Calculated properties

With PBE, we obtain for YBa2NbO6 (P4/mmm) a density of 5.904 g/cm^3, an average nearest-neighbor distance of 2.230 angstrom, a unit-cell parameter a of 4.272 angstrom, a unit cell dimension c of 8.514 angstrom and a mean Y-site bond distance (CN = 4) of 2.136 angstrom. In the lab, YBa2NbO6 (Fm-3m) shows a density of 6.11 g/cm³.
Calculations on C15 HfCo2 (Fd-3m) (+1% uniaxial strain along [001]) with PBE yield a density of 11.98 g/cm^3, an average nearest-neighbor distance of 2.570 angstrom, a shortest Hf nearest-neighbour distance of 2.852 angstrom, a d_max from Hf to its first coordination shell of 2.988 angstrom and a strain averaged over the two transverse directions of -0.311 %.
Calculations on Sn2Cu3Ni3 (#6) with r2SCAN yield a density of 9.505 g/cm^3, an average nearest-neighbor distance of 2.586 angstrom, a unit-cell parameter a of 4.678 angstrom, a lattice parameter b of 4.280 angstrom, a unit cell dimension c of 5.271 angstrom and a β (conventional cell) of 90.44 degrees.
Calculations on Al4PAs2Sb (#8) with PBE yield a density of 3.503 g/cm^3, an average nearest-neighbor distance of 2.458 angstrom, a unit-cell parameter a of 13.59 angstrom, a lattice parameter b of 4.099 angstrom, a unit cell dimension c of 7.097 angstrom and a β (conventional cell) of 100.0 degrees.
Calculations on ScSbTe3 (#71) with PBE yield a density of 5.846 g/cm^3, an average nearest-neighbor distance of 2.961 angstrom, a unit-cell parameter a of 4.214 angstrom, a lattice parameter b of 6.238 angstrom, a unit cell dimension c of 23.75 angstrom and a mean Sc-site bond distance (CN = 6) of 3.037 angstrom.
Calculations on Fe2BiScO6 (#146) (spins antiparallel between neighbouring (0001) planes) with PBE yield a density of 6.436 g/cm^3 and an average nearest-neighbor distance of 2.015 angstrom.
With r2SCAN, we obtain for Sc2YLuO6 (#155) a density of 6.014 g/cm^3, an average nearest-neighbor distance of 2.099 angstrom, a unit-cell parameter a of 5.627 angstrom, a unit cell dimension c of 13.59 angstrom and a mean Lu-site bond distance (CN = 3) of 2.144 angstrom.
With PBEsol, we obtain for SnPdAg2 (#129) a density of 10.57 g/cm^3, an average nearest-neighbor distance of 2.790 angstrom, a unit-cell parameter a of 4.334 angstrom, a unit cell dimension c of 7.372 angstrom and a mean Pd-site bond distance (CN = 12) of 2.878 angstrom.